{"compound": "Al6PtCo5", "space_group": "Cmmm", "method": "r2SCAN", "ρλ product along the least favorable axis [×10⁻¹⁶ Ω m²]": 41.5, "charge-current spin polarization P_j [%]": -6}
{"compound": "Sn2Ga2Ba3", "space_group": "Immm", "method": "r2SCAN", "ρλ product along the least favorable axis [×10⁻¹⁶ Ω m²]": 287}
{"compound": "Ni5Pt2Sb", "space_group": "Fmmm", "method": "r2SCAN", "ρλ product along the least favorable axis [×10⁻¹⁶ Ω m²]": 10.5, "charge-current spin polarization P_j [%]": 53}
{"compound": "CuAg2SiTe4", "space_group": "I-4", "method": "r2SCAN+rVV10", "ρλ product along the least favorable axis [×10⁻¹⁶ Ω m²]": 29.1}
{"compound": "AuGe2", "space_group": "Pnnm", "method": "r2SCAN", "ρλ product along the least favorable axis [×10⁻¹⁶ Ω m²]": 36.3}
{"compound": "SnLa2Se", "space_group": "Cmcm", "method": "r2SCAN+rVV10", "ρλ product along the least favorable axis [×10⁻¹⁶ Ω m²]": 40.7}
{"compound": "LiWPt6", "space_group": "P4/mmm", "method": "r2SCAN", "ρλ product along the least favorable axis [×10⁻¹⁶ Ω m²]": 23.8}
{"compound": "HfCeNa2Se4", "space_group": "P2/m", "method": "r2SCAN+rVV10", "ρλ product along the least favorable axis [×10⁻¹⁶ Ω m²]": 231}